PET-OMAD-S (machine-learned potential) run on SrAuAs in I4_1md, (110) surface, film 6.2 angstroms in thickness finished: specific surface energy = 0.64 J/m²
HSE06 run on PtAu5 in Cmmm, (010) surface, film 17.9 angstroms in thickness (remark: doubtful: it includes the strain energy of another functional's geometry) finished: specific surface energy = 1.01 J/m²
r2SCAN+D3(BJ) run on ScSbO4 in P21/c, (001) surface, 13.2 Å film finished: specific surface energy = 1.76 J/m²
MS-B86bl run on TaNiSi in R-3m, (11-20) surface, film 7.7 angstroms in thickness (remark: doubtful: it includes the strain energy of another functional's geometry) finished: specific surface energy = 2.15 J/m²
r2SCAN+D3(BJ)-ATM run on Rb2CuVS4 in Fddd, (010) surface, 16.6 Å film finished: specific surface energy = 0.39 J/m²
SevenNet-l3i5 (machine-learned potential) run on EuAuAs in P6_3/mmc, (11-20) surface, film 8.8 angstroms in thickness finished: specific surface energy = 0.59 J/m²
PBEsol run on zinc oxide in I4cm, (110) surface, film 9.0 angstroms in thickness finished: specific surface energy = 0.98 J/m²
PET-OMat-S (machine-learned potential) run on VPt3 in Pm-3m, (311) surface, film 4.7 angstroms in thickness finished: specific surface energy = 1.84 J/m²
MACE-MPA-0 (machine-learned potential) run on BaAuO2 in P6_3/mmc, (11-20) surface, film 10.5 angstroms in thickness finished: specific surface energy = 0.41 J/m²
r2SCAN+rVV10 run on Sc4ZrNi5 in P4/mmm, (110) surface, film 4.4 angstroms in thickness finished: specific surface energy = 1.52 J/m²
r2SCAN run on Nb3Mo2Ru in Cmmm, (010) surface, 13.5 Å film finished: specific surface energy = 2.66 J/m²
PBEsol run on Ir4RhAl5 in P4/mmm, (110) surface, film 4.2 angstroms in thickness finished: specific surface energy = 2.39 J/m²
optB86b-vdW run on Sc2ZrAl6 in P6/mmm, (10-10) surface, film 19.9 angstroms in thickness (remark: doubtful: it includes the strain energy of another functional's geometry) finished: specific surface energy = 1.43 J/m²
MACE-MPA-0 (machine-learned potential) run on Ag2TlAsS4 in I222, (010) surface, film 13.6 angstroms in thickness finished: specific surface energy = 0.10 J/m²
HSE06 run on BaSn2Te3 in P-1, (010) surface, film 14.0 angstroms in thickness (remark: doubtful: it includes the strain energy of another functional's geometry) finished: specific surface energy = 0.21 J/m²
r2SCAN+rVV10 run on Ru4Rh3Ni in P-6m2, (11-20) surface, film 4.0 angstroms in thickness (remark: doubtful: it includes the strain energy of another functional's geometry) finished: specific surface energy = 3.26 J/m²
PBEsol run on BaSr4Ca in P4/mmm, (110) surface, film 6.7 angstroms in thickness (remark: doubtful: the cells may differ in a second way, such as a distortion that only some of them made, so their differences needn't come from the stated change) finished: specific surface energy = 0.40 J/m²
PBEsol run on FeRh2Pt in I-4m2, (100) surface, film 7.6 angstroms in thickness finished: specific surface energy = 2.57 J/m²
Stillinger-Weber (force field) run on Cd3SSe2 in P6_3mc, (10-10) surface, film 11.0 angstroms in thickness finished: specific surface energy = 0.70 J/m²
r2SCAN run on Zr3GaN in Cmcm, (110) surface, film 9.7 angstroms in thickness finished: specific surface energy = 2.16 J/m²
r2SCAN run on RbSb in P2_1/c, (010) surface, film 14.3 angstroms in thickness finished: specific surface energy = 0.35 J/m²
PBEsol run on AgGa3Al in P6_3mc, (10-10) surface, film 7.7 angstroms in thickness finished: specific surface energy = 0.78 J/m²
PBEsol run on BaPtBi3 in Pmn21, (010) surface, 6.5 Å film finished: specific surface energy = 0.36 J/m²
PET-OMat-S (machine-learned potential) run on TaNb6Ru7 in C2/m, (110) surface, film 8.5 angstroms in thickness finished: specific surface energy = 2.41 J/m²
SCAN+rVV10 run on ScSbTe in I4/mmm, (100) surface, 6.2 Å film (remark: doubtful: it includes the strain energy of another functional's geometry) finished: specific surface energy = 0.93 J/m²
MS0 run on PtSnS in Pca2_1, (100) surface, film 9.2 angstroms in thickness (remark: doubtful: it includes the strain energy of another functional's geometry) finished: specific surface energy = 1.09 J/m²
rVV10 run on ZrNb2C2 in Immm, (100) surface, 9.7 Å film (remark: doubtful: it includes the strain energy of another functional's geometry) finished: specific surface energy = 3.23 J/m²
SevenNet-0 (machine-learned potential) run on TaMo6 in I4/mmm, (100) surface, film 6.3 angstroms in thickness finished: specific surface energy = 2.96 J/m²
optB88-vdW run on CrRu3 in Pmmn, (001) surface, 4.6 Å film (remark: doubtful: it includes the strain energy of another functional's geometry) finished: specific surface energy = 2.88 J/m²
AM05 run on Ca2Au2Cu in Immm, (100) surface, film 4.2 angstroms in thickness finished: specific surface energy = 1.18 J/m²
HSE06 run on Zr4Ta2C5 in C2/m, (110) surface, film 9.3 angstroms in thickness (remark: doubtful: it includes the strain energy of another functional's geometry) finished: specific surface energy = 2.87 J/m²
PET-OMAD-S (machine-learned potential) run on ordered K0.6Na0.4I in Immm, (100) surface, film 9.5 angstroms in thickness finished: specific surface energy = 0.18 J/m²